DFT results

rutile-phase TiO2 containing 2 Al in place of Ti and 1 vacant O site per 16 formula units (lowest arrangement found, stress-free, space group Fmm2, the ideal rutile cell's axes a ≤ b) was studied in DFT-LDA (remark: the same calculation in PBEsol on the r2SCAN+rVV10 structure missed its lab check), where its optical dielectric constant ε_opt (E ∥ a) equals 6.27, its high-frequency relative permittivity ε_∞ in the b direction equals 6.27 and its high-frequency dielectric constant along c equals 7.71. Within HSE06 on r²SCAN+rVV10 geometries, a free-standing (001) film of 6 cation layers cut from tetragonal (P42/nmc) HfO2 (indexed on a 3.6 × 3.6 × 5.2 Å cell, with 2 × (O replaced by 2 F) on each face per 25 Å² cell) (remark: not checked against measurements; it may have no barrier to the lower form; only metastable; the k-mesh can miss a band edge) is found to have an energy from the valence band maximum to the vacuum level (average of both surfaces) of 9.07 eV, an E_ea averaged over the two sides of 3.37 eV and a calculated bandgap (counting any surface states) of 5.7 eV. Within r²SCAN+rVV10, W_2 on single-layer MoTe2 (remark: this method missed its lab check; reactions weren't searched for, so a lower one may exist) is found to have an energy difference E(surface bonds broken) − E(lowest intact form) of -7.16 eV. Within LAK ΔSCF on r²SCAN geometries, an O atom (neighbours Ga at 1.85 Å (which has 4 O), Zn at 1.93 Å (4 O), In at 2.17 Å (6 O); 3.27 Å from the defect) at an O vacancy (charge 0; the missing O was bonded to 1 Ga and 2 Zn; nearest metals Ga at 1.6 Å, Zn at 1.7 Å, Zn at 2.1 Å, Zn at 2.9 Å and Ga at 3.0 Å) in low-density amorphous structure of InGaZnO4 at 5.24 grams per cubic centimetre (remark: not checked against measurements; a learned potential made the glass; includes a lasting rearrangement of the glass) is found to have an oxygen 1s core-level binding energy minus its mean value in the film without defects of -0.05 eV. Within r²SCAN+rVV10, a BaTiO3(001) thin-film capacitor (polar tetragonal P4mm phase) with VN(001) electrodes at zero bias (short circuit) (17 cation planes thick, ending in BaO, rock-salt VN strained to fit the film, abrupt single-domain model) (remark: not checked against measurements) is found to have an out-of-plane strain ε_zz in the middle of the film (vs. bulk at the same in-plane lattice constants) of 0.4 % and an average out-of-plane polar cation–anion displacement in the bulk of 0.14 Å. BiBr3 in the solid state (molecular crystal, space group P21/c, 4 formula units per primitive cell) was studied in r²SCAN-D4//rev-vdW-DF2 (remark: the same calculation in rev-vdW-DF2 missed its lab check on differences between like compounds; the crystal's bond lengths may be wrong, to judge by measurements; the molecule's bonding changes as it leaves the crystal), where its sublimation energy excluding zero-point and thermal contributions equals 115.3 kJ mol⁻¹, its ΔH_sub(298 K) equals 110.5 kJ mol⁻¹ and its static sublimation energy (D4 dispersion term only) equals 39.6 kJ mol⁻¹. dissociative attachment (e + GeF → Ge⁻ + F, gas phase) was studied in CCSD(T)//ωB97X-D3(BJ) (remark: not checked against measurements), where its thermodynamic energy threshold E_thr at 0 K equals 3.96 eV. A C atom (bonded to 2 H and 2 C) of intact adsorbed Si(nPr)Cl3 on Ru(0001), with a quarter layer of O in hcp hollows (2×2) (coverage 0.99 per nm²) was studied in RPBE ΔSCF on r²SCAN+rVV10 geometries (remark: not checked against measurements; at best metastable, as a reacted form is lower), where its core-level C 1s binding-energy shift (relative to C bonded to 2 H and 2 C in gaseous Si(nPr)Cl3, after adding the adsorbate-free surface's work function) equals -0.96 eV. one H atom captured in an O vacancy in a-InGaZnO_x (In:Ga:Zn = 1:1:2) (charge 0, with H bonded to In at 1.80 Å, and 2.41 Å from the nearest O) was studied in r²SCAN (remark: a learned potential made the glass), where its net charge on H by Bader partitioning equals -0.42 e. Si on N's site next to a vacancy of N in β-Si3N4 (P63/m) (charge -1, spin 1/2, on the N site with 3 Si at a mean 1.74 Å and the N site with 3 Si at a mean 1.74 Å, about C1 symmetry, nucleus: N with 3 Si at 1.71 to 1.76 Å, 1.76 Å from the atom with the most spin) was studied in HSE (remark: this charge is never the stable one), where its isotropic ¹⁴N hfcc equals 5.79 MHz, its axial part b of the ¹⁴N hyperfine interaction (A∥ = a_iso + 2b) equals 1.14 MHz, its C_Q(¹⁴N) equals -2.54 MHz, its η_Q equals 0.16, its ∫(ρ↑ − ρ↓) dV over the atom's Voronoi cell equals 0.023 electrons and its l = 0 projected spin population in the atom's PAW sphere equals 0.002 electrons. Within r²SCAN+rVV10//rev-vdW-DF2, *Ti(NH2)Br4 → *Ti(NH)Br4 + *H on the N/Ti-terminated TiN(100) facet (remark: this method puts whole depositions too far uphill) is found to have an energy of reaction with all species adsorbed separately of 0.68 eV. The reaction Ge2H6(g) → GeH3* + GeH3* (dissociative adsorption) at the two atoms of one dimer (bare Si and bare Si) on H-covered silicon (001) surface with 2×1 periodicity, apart from the reaction site, containing one Sb atom in the nearest like top-layer site not bonded to the reaction site (no H on Sb, 2.36 nm² cell) was studied in RPBE//r²SCAN+rVV10 (remark: not checked against measurements), where its E_ads of the unreacted molecule (negative = bound) equals 0.14 eV and its energy of the product relative to the separated reactants equals -1.86 eV. the gas-phase dissociative electron attachment e⁻ + CdMe2 → CdMe⁻ + CH3 was studied in CCSD(T)//ωB97X-D3(BJ) (remark: not checked against measurements), where its thermodynamic energy threshold E_thr at 0 K equals 1.69 eV. The reaction B-N + NH3 → B-NH2 + H-N of one molecule with one B-N bond in amorphous SiBCN (hydrogen content 8 at.%, cell composition Si28B24N54C8H10) (mean over 3 typical bonds) was studied in r²SCAN+rVV10 (remark: barely checked against measurements; the glass is a bond-switching model; this glass's gap and easiest reactions may be those of defects; probably about 0.2 eV too low, to judge by coupled cluster on molecules; at some sites the attacked bond doesn't fully break), where its energy of the activated complex relative to the free gas and the bare glass equals 1.64 eV. Within B3LYP-D4/C-PCM, the third transition state of H3PO4 attack on the silicon nitride model cluster Si(NH2)2F-NHSiH3 in aqueous solution (Si–N cleavage pathway) (3 further explicit waters, etchant at 1 mol/L, associative path; at this point: Si-O forms) is found to have a Si–N distance to the leaving group of 1.721 Å, an abs(ν_imag) of 64 cm⁻¹, a silicon–oxygen separation along the forming bond of 2.554 Å and an angle θ between the incipient bond and the bond to the leaving group (LG) of 178 deg. Within GGA-PBEsol, Pca2₁ ZrO2 with 12.5% La on cation sites, compensated by vacancies on 3.12% of O sites ((001) film at +2% biaxial strain, one quasi-random Zr28La4O62 cell, single domain, axis 1 the long one and 3 along the polarization as counted from fluorite) (remark: not checked against measurements; the polar phase is strongly distorted) is found to have a stiffness tensor element c11 of 190 GPa, a stiffness tensor element c22 of 306 GPa, a stiffness tensor element c33 of 308 GPa, a stiffness tensor element c23 of 105 GPa, a stiffness tensor element c13 of 57 GPa and a stiffness tensor element c12 of 48 GPa.